First-principles data

When the V_Sn[0] defect in a sheet of PdSnSe4 (calculated in a cell of 36 atoms) is calculated with HSE06, the ionization energy is 5.69 eV. We ran HISS on the (0 1 0) surface of orthorhombic MnFeB2 (Amm2, no. 38) (d_slab = 7.2 Å) and found that its work function is 4.01 eV. We ran SevenNet-l3i5 (machine-learned potential) on monoclinic La3Sc3As2S (Cm, no. 8) and found that its highest zone-centre vibration of the computed cell is 284.1 cm⁻¹, its Poisson's ratio (Hill average) is 0.351, its longitudinal speed of sound in a polycrystal is 3.815 km/s, its transverse speed of sound in a polycrystal is 1.829 km/s and its elastic Debye temperature is 208.7 K. We ran r2SCAN on the P_O defect (site 1 of 2) in rhombohedral Sc2CoSnO6 (R3, no. 146) (1/24 substitution) and found that its lattice constant a is 5.382 Å, its lattice constant c is 14.35 Å, its mean distance from the doped site to its 4 nearest neighbours is 2.380 Å and its change in volume per atom is 2.953 %. We ran PBEsol on the (11-20) surface of rhombohedral IrCo7 (R-3m, no. 166) (d_slab = 6.3 Å) and found that its work function is 4.63 eV. We ran HISS on orthorhombic NbPtSi (Pnma, no. 62) and found that its calculated band gap is 0.00 eV. We ran r2SCAN on the V_Ag[0] defect in tetragonal ZrPd2Ag (P4/mmm, no. 123) (32-atom cell, μi = μi(pure element)) and found that its defect formation energy is 0.97 eV. When the V_Lu[0] defect in cubic NaLuRuH6 (F-43m, no. 216) (36-atom cell, μi = μi(pure element)) is calculated with BLYP (remark: doubtful: it includes the strain energy of another functional's geometry), the defect formation energy is 7.91 eV. When the (11-20) surface of trigonal ZrMo2SiC4 (P3m1, no. 156) (d_slab = 8.5 Å) is calculated with AM05, the work function is 3.65 eV. We ran HSE06 on the Ge_Si defect in orthorhombic CaLaGaSi (Amm2, no. 38) (1/7 substitution) and found that its density of states within about 0.4 eV of the Fermi level is 0.367 states/eV per atom. When cubic Ni3AgAl4 (Im-3m, no. 229) is calculated with GAM, the density of states within about 0.4 eV of the Fermi level is 0.402 states/eV per atom and the energy of mixing from NiAl and AgAl in the Pm-3m structure is 67.70 meV/atom. When the Zr_Ti defect (site 3 of 4) in monoclinic Ti5Nb3CN7 (Cm, no. 8) (1/10 substitution) is calculated with HSE06, the density of states within about 0.4 eV of the Fermi level is 0.306 states/eV per atom. We ran LDA on the Te_Mo[0] defect (3-fold site) in orthorhombic Mo3VS4Te4 (Imm2, no. 44) (24-atom cell, μi = μi(pure element)) (remark: doubtful: it includes the strain energy of another functional's geometry) and found that its defect formation energy is 4.22 eV. When the (1 1 0) surface of monoclinic Pd3Zn2O8 (C2/m, no. 12) (d_slab = 10.0 Å) is calculated with r2SCAN, the ionization energy is 6.62 eV. We ran rVV10 on N substituting for S (next to 3 Hf) in HfSn2S2Se4 (P3m1) (1 in 8) (remark: doubtful: the moment doesn't fit the electron count, so bands are partly filled on this k-mesh) and found that its net spin moment of the cell is 0.556 μB and its largest spin moment on one atom is 0.139 μB. We ran PBEsol on Te substituting for Se (site 1 of 3) in Cu3SbSe4 (Pmn21) (1 in 16) and found that its density of states within about 0.4 eV of the Fermi level is 0.441 states/eV per atom. We ran DSH on the Sb_Se defect in monoclinic Cd3SeTe2 (Cc, no. 9) (1/6 substitution) (remark: doubtful) and found that its net spin moment of the cell is 0.500 μB and its largest spin moment on one atom is 0.130 μB. We ran HSE06 on the Rh_Si defect in orthorhombic Si2CN4 (Aea2, no. 41) (6.25% Rh substitution) (remark: doubtful: the cells may differ in a second way, such as a distortion that only some of them made, so their differences needn't come from the stated change) and found that its lattice constant a is 5.496 Å, its lattice constant b is 13.73 Å, its lattice constant c is 4.865 Å, its mean distance from the doped site to its 4 nearest neighbours is 1.948 Å and its change in volume per atom is -1.530 %. We ran r2SCAN on the As_Se defect (site 2 of 3) in triclinic Pb7S4Se3 (P1, no. 1) (1/6 substitution) (remark: doubtful) and found that its substitution energy is 1.70 eV. When the Ir_Co defect in tetragonal MgCoGe (P4/nmm, no. 129) (1/8 substitution) is calculated with AM05, the density of states within about 0.4 eV of the Fermi level is 0.589 states/eV per atom. We ran r2SCAN on the (1 1 1) surface of cubic YGa3 (Pm-3m, no. 221) (d_slab = 9.7 Å) and found that its mean distance to the nearest neighbour is 2.903 Å, its distance between the film's outermost nuclei is 7.526 Å and its shortest distance between two atoms is 2.821 Å. When Be substituting for Li in LiB6C (Amm2) (1 in 8) is calculated with MACE-MPA-0+D3(BJ) (machine-learned potential), the substitution energy is 1.77 eV. When the V_In[0] defect (site 3 of 3) in monoclinic In3Al2P4Sb (Cm, no. 8) (calculated in a cell of 30 atoms) is calculated with r2SCAN+rVV10 (remark: doubtful), the net spin moment of the cell is 1.022 μB. We ran HSE06 on the (0 1 0) surface of orthorhombic Ba5Ca (Amm2, no. 38) (d_slab = 6.4 Å) (remark: doubtful: it includes the strain energy of another functional's geometry) and found that its surface energy is 0.32 J/m2.